Simulation summary

Compound, Space group, Functional, B_0 [GPa]
HgZn2S3, R3m, MACE-MPA-0 (machine-learned potential), 61